CaCd4Zn2 (space group I4/mmm) by PBEsol => mean atomic volume 20.1 Å³ per atom
rhombohedral OTa (space group R-3m) by r2SCAN (remark: without LO-TO splitting) => maximum zone-center phonon frequency (no LO-TO splitting) 346 cm-1
cubic AuInTi (space group F-43m), biaxially strained by +1% in the (001) plane by r2SCAN => mass density 9.498 g cm⁻³, nearest-neighbor distance averaged over all atoms 2.734 Å, shortest Ti–neighbor distance in the first coordination shell 2.734 Å, longest Ti–X distance (X = first-shell neighbor) 2.734 Å, lattice strain Δd/d_0 of the (001) planes -1.134 %
trigonal CsK2Nb2O8Y (space group P-3m1) by LDA => effective mass of electrons 0.97 mₑ